Simulation summary

sodium silver oxide Na3AgO2 in Ibam by DFT-r2SCAN => highest longitudinal-optic (LO) polar mode frequency 548 cm^-1
calcium zinc antimonide CaZn2Sb2 in P-3m1 by r2SCAN+rVV10 => phonon contribution to the Helmholtz free energy (T = 50 K) 22 meV/atom, phonon contribution to the Helmholtz free energy (T = 100 K) 16 meV/atom, phonon contribution to the Helmholtz free energy (T = 200 K) -10 meV/atom, phonon contribution to the Helmholtz free energy (T = 298 K) -47 meV/atom, phonon contribution to the Helmholtz free energy (T = 600 K) -205 meV/atom, phonon contribution to the Helmholtz free energy (T = 1000 K) -474 meV/atom
CaMg2(PO4)2 in P-3 by DFT-r2SCAN => rms atomic displacement of calcium per Cartesian direction at 298 K 0.093 angstrom, rms atomic displacement of magnesium per Cartesian direction at 298 K 0.091 angstrom, rms atomic displacement of phosphorus per Cartesian direction at 298 K 0.082 angstrom, rms atomic displacement of oxygen per Cartesian direction at 298 K 0.113 angstrom
CsSb(PO4)2 in P-3, electrons by HSE06 + spin-orbit coupling => 600 K Seebeck coefficient when doped to 1e+18 carriers per cubic centimeter -595 μV/K, 600 K Seebeck coefficient when doped to 1e+19 carriers per cubic centimeter -398 μV/K, 600 K Seebeck coefficient when doped to 1e+20 carriers per cubic centimeter -208 μV/K, 600 K Seebeck coefficient when doped to 1e+21 carriers per cubic centimeter -50 μV/K
CuAuSe2S2 in P21/m by DFT-r2SCAN => phonon contribution to the Helmholtz free energy (T = 50 K) 32 meV/atom, phonon contribution to the Helmholtz free energy (T = 100 K) 28 meV/atom, phonon contribution to the Helmholtz free energy (T = 200 K) 7 meV/atom, phonon contribution to the Helmholtz free energy (T = 298 K) -23 meV/atom, phonon contribution to the Helmholtz free energy (T = 600 K) -160 meV/atom, phonon contribution to the Helmholtz free energy (T = 1000 K) -400 meV/atom
ZnGa2TeO6 in C2/c by DFT-HSE06 => ε_∞ 4.08, refractive index 2.02, birefringence Δn 0.115, sub-bandgap reflectance 0.114, electronic polarizability 14.6 Å³ per formula unit
barium indium tantalate in Fm-3m, n-type carriers by HSE06 + spin-orbit coupling => 600 K Seebeck coefficient when doped to 1e+18 carriers per cubic centimeter -837 μV/K, 600 K Seebeck coefficient when doped to 1e+19 carriers per cubic centimeter -638 μV/K, 600 K Seebeck coefficient when doped to 1e+20 carriers per cubic centimeter -440 μV/K, 600 K Seebeck coefficient when doped to 1e+21 carriers per cubic centimeter -245 μV/K
In2TeSe2 in I41md, calculated at 600 K by r2SCAN+rVV10 => phonon frequency at which cumulative κ_lat reaches 50% of the total 18 cm^-1, phonon frequency at which cumulative κ_lat reaches 90% of the total 99 cm^-1
Sr3SiP4 in Pnma, at 300 K by DFT-r2SCAN => a-axis lattice thermal conductivity of a single 100 nm grain 1.3 W/(m·K), b-axis κ_ph within one 100 nm crystallite 1.6 W/(m·K), grain-interior phonon thermal conductivity parallel to c at 100 nm grain size 1.0 W/(m·K)
2H-silver gallium oxide in P63/mmc, p-type transport by r2SCAN + spin-orbit coupling (remark: The undoped crystal's own electrons and holes change the coefficient by 10 μV/K or more up to 10¹⁸ per cm³ at 900 K, and the second set's often at heavier doping and lower temperature too. Those values hang on the gap, and on giving electrons and holes the same relaxation time. r2SCAN usually makes a gap too narrow. HSE06 gives these bands a gap of 2.05 eV) => maximum power factor per unit relaxation time (PF/τ) at 300 K 48 ×10¹⁰ W/(m K² s), maximum power factor per unit relaxation time (PF/τ) at 600 K 87 ×10¹⁰ W/(m K² s), maximum power factor per unit relaxation time (PF/τ) at 900 K 110 ×10¹⁰ W/(m K² s)
AgV(SO4)2 in C2/m by r2SCAN+U => maximum phonon frequency 1279 cm^-1, frequency of the highest longitudinal optical (LO) mode at the Γ point 1277 cm^-1, DOS-weighted average phonon frequency ω_av 482 cm^-1, Debye temperature from the mean phonon frequency 924 K, maximum phonon gap width Δω_max 178 cm^-1, E_ZPE 89.6 meV/atom
barium zinc titanium selenide BaZnTiSe4 in P4/nbm by r2SCAN + spin-orbit coupling => σ_a/τ (undoped, 900 K) 2.8e-05 ×10¹⁸ per Ω m s, intrinsic electrical conductivity in the c direction divided by the relaxation time at 900 K 6.6e-05 ×10¹⁸ per Ω m s
KOH in P21/c by DFT-r2SCAN => static k value 8
Sr2ZnTeO6 in C2/m by DFT-r2SCAN => Fröhlich polaron constant α of conduction electrons 1.86, e⁻ polaron binding energy 108 meV, polaronic electron mass 0.51 mₑ, mean energy of the longitudinal polar phonons 56 meV
strontium cobalt oxide SrCo4O8 in C2/m, calculated at 300 K by r2SCAN+U => median v_g (heat carriers, lowest-κ direction) 3.2 km s⁻¹, median phonon scattering time for heat-carrying modes in the direction of poorest heat conduction 25 ps
CoPd2 in Immm by DFT-r2SCAN => rms atomic displacement of cobalt per Cartesian direction at 0 K 0.043 angstrom, rms atomic displacement of palladium per Cartesian direction at 0 K 0.035 angstrom
Y4N2S3 in C2/m, calculated at 600 K by DFT-r2SCAN => median v_g (heat carriers, lowest-κ direction) 2.1 km s⁻¹, median phonon scattering time for heat-carrying modes in the direction of poorest heat conduction 8.2 ps
ordered Cd0.8Zn0.2S in R3m by DFT-r2SCAN => percent a-axis strain at 1% volumetric strain 0.36, % change in c per 1% change in cell volume 0.28
intermetallic LiPrSn in P63mc by DFT-r2SCAN => phonon contribution to the Helmholtz free energy (T = 50 K) 31 meV/atom, phonon contribution to the Helmholtz free energy (T = 100 K) 25 meV/atom, phonon contribution to the Helmholtz free energy (T = 200 K) 3 meV/atom, phonon contribution to the Helmholtz free energy (T = 298 K) -30 meV/atom, phonon contribution to the Helmholtz free energy (T = 600 K) -174 meV/atom, phonon contribution to the Helmholtz free energy (T = 1000 K) -424 meV/atom
zirconium molybdate phosphate in Pbcn by DFT-r2SCAN (remark: without LO-TO splitting) => highest phonon wavenumber at q = 0 (without LO–TO splitting) 1189 cm^-1
β-strontium hafnium sulfide, calculated at 300 K by DFT-r2SCAN => lattice thermal conductivity 2.2 W/(m·K), phonon thermal conductivity of the isotopically pure crystal 2.2 W/(m·K), lattice contribution to the thermal conductivity with 100 nm grains 1.6 W/(m·K), thermal diffusivity of the lattice 1.3 mm²/s, C_V per unit volume 1.65 MJ/(m³ K), heat-capacity-weighted anharmonic linewidth (% of frequency) 2.9
aluminum selenide in P3m1, calculated at 300 K by r2SCAN+rVV10 => a-axis lattice thermal conductivity of a single 100 nm grain 7.5 W/(m·K), b-axis κ_ph within one 100 nm crystallite 7.5 W/(m·K), grain-interior phonon thermal conductivity parallel to c at 100 nm grain size 0.72 W/(m·K)
DySnGe in Cmcm by DFT-r2SCAN => mean onsite force constant of the dysprosium atoms 106 N/m, mean onsite force constant of the tin atoms 95 N/m, mean onsite force constant of the germanium atoms 95 N/m
barium lanthanum tantalum oxide Ba2LaTaO6 in C2/m by DFT-r2SCAN => static k value 38; vs expt.: Ba2LaTaO6 (phase not stated): static permittivity 37.1 (ceramic, microwave frequency)